DFT results

[PET-MAD-S 1.6 (machine-learned potential)] YSc4N5 [I4/m], (110) surface, 20.4 Å film: surface energy γ = 2.05 J/m²
[DFT (LDA)] ordered Sc0.6Al0.2In0.2N [P2/m, monoclinic] (remark: doubtful: it includes the strain energy of another functional's geometry): ΔEf = -1.61 eV per atom
[DFT-PBE] PdZn [R-3m]: D(E) averaged from about 0.2 eV below to about 0.2 eV above EF = 0.364 states/eV per atom, average Fermi velocity = 8.173 10⁵ m/s
[MACE-MPA-0 (machine-learned potential)] NbVO5 [Cc, monoclinic]: K0 = 95 GPa
[SevenNet-0 (machine-learned potential)] Hf2ZrSi3O12 [P1]: volume = 16.3 Å^3/atom
[DFT-PBE] TaV4Cr [F-43m, cubic], neutral hydrogen interstitial defect, 24-atom cell, from the pure elements: defect formation enthalpy ΔHf = -0.37 eV
[HSE06@PBE] tantalum(V) oxide(010) surface [Pmmn, orthorhombic], 6.6 Å film: calculated band gap = 3.78 eV; vs experimental value: bulk Ta2O5 (phase not stated): band gap = 3.9 eV
[DFT-PBEsol] Mn2FeCoNi12 [I4/mmm, tetragonal]: ΔEf = -0.06 eV per atom
[DFT-PBEsol] titanium monosilicide [Fm-3m, cubic]: D(E) averaged from about 0.2 eV below to about 0.2 eV above EF = 0.301 states/eV per atom, average Fermi velocity = 3.510 10⁵ m/s
[PBE+D3(BJ)] ScNbN2Br2 [Pmm2, orthorhombic], 2D sheet, 2 layers: energy of cleavage = 0.32 J/m²
[DFT-PBEsol] ferroelectric orthorhombic hafnium dioxide(100) surface, 10.4 Å film: electron affinity (EA) = 3.08 eV; vs experimental value: HfO2 (phase not stated): electron affinity = 2.5 eV
[SCAN] scheelite-type NaO4I(001) surface, 14.7 Å film: ionisation energy = 8.70 eV
[DFT-PBE] germanium phosphide, neutral vacancy on the germanium sublattice (site 3 of 3) in a sheet, 36-atom cell: electron affinity (EA) = 4.91 eV
[DFT-r2SCAN] 4H-Ge [P63/mmc], (0001) surface, 19.7 Å film, hydrogen-capped (remark: doubtful: it includes the strain energy of another functional's geometry): γ (relative to bulk and molecular H2) = 0.280 J/m²
[SevenNet-l3i5 (machine-learned potential)] PdTeSe(001) surface [C2/m, monoclinic], 11.5 Å film: surface energy γ = 0.20 J/m²
[DFT-PBEsol] ordered Sn0.25Ge0.5Si0.25O2 [P2/m, monoclinic]: lattice parameter a = 4.423 Å, b lattice parameter = 2.924 Å, cell parameter along the c axis = 8.988 Å, D_calc = 6.001 g/cm3, mean nearest-neighbour distance = 1.867 Å, mean bond length at the Sn site for 6-fold coordination = 2.031 Å
[GFN1-xTB (tight binding)] HfGeSi4N8 [Pm, monoclinic] (remark: doubtful): electron band mass = 1.58 mₑ
[DFT-PBE] WMoAl10 [P312], Zn substituting for Al (site 2 of 5), 1 in 30 (remark: doubtful: it includes the strain energy of another functional's geometry): substitution energy = 0.65 eV
[DFT-PBEsol] ordered In0.5Al0.5Sb [P3m1, trigonal], neutral native indium interstitial, 36-atom cell: largest host-atom relaxation distance = 0.155 Å
[DFT-PBEsol] α-Sn [Fd-3m], (001) surface, 4.9 Å film, hydrogen-capped: ionisation energy = 5.41 eV
[DFT-r2SCAN] HfVSe4 [P21/c], (001) surface, 11.9 Å film (remark: doubtful: it includes the strain energy of another functional's geometry): surface energy γ = 0.62 J/m²
[DFT-PBE] Ta2VN3 [P3, trigonal]: D(E) averaged from about 0.4 eV below to about 0.4 eV above EF = 0.195 states/eV per atom
[DFT-r2SCAN] ordered Ta0.25Nb0.75N(100) surface [Imm2, orthorhombic], 7.4 Å film: work function φ = 3.99 eV
[DFT-PBE] Ti2AgCu(110) surface [P4mm, tetragonal], 8.9 Å film: D(E) averaged from about 0.2 eV below to about 0.2 eV above EF = 0.867 states/eV per atom
[EAM (force field)] NiAl [R-3m], (10-10) surface, 4.7 Å film: surface energy γ = 1.83 J/m²
[DFT (LDA)] TiRuNiAl(110) surface [P4mm, tetragonal], 8.6 Å film: calculated band gap = 0.00 eV
[MACE-MPA-0 (machine-learned potential)] wurtzite zinc(II) selenide(10-10) surface [P63mc, hexagonal], 10.4 Å film: surface energy γ = 0.29 J/m²; vs experimental value: ZnSe (F-43m): surface energy = 0.6 J/m² ((110) face, fracture energy, fracture experiments)
[DFT-PBEsol] Zn2PI [P3m1], (11-20) surface, 6.0 Å film: electron affinity (EA) = 3.52 eV
[DFT-PBEsol] MnSbS2Br [C2/m, monoclinic]: ΔEf = -0.53 eV per atom
[DFT-PBE] ordered Cd0.4Zn0.6O [Cm, monoclinic], sulfur-for-oxygen substitution (site 2 of 5), 1 in 15: substitution energy = 1.52 eV
[MACE-MPA-0 (machine-learned potential)] CsCl-type MgPd(110) surface [Pm-3m, cubic], 11.3 Å film: surface energy γ = 1.07 J/m²
[DFT-PBEsol] ordered Sn0.25Si0.75 [P1, triclinic], aluminum-for-silicon substitution (site 9 of 9), 1 in 18: substitution energy = 0.40 eV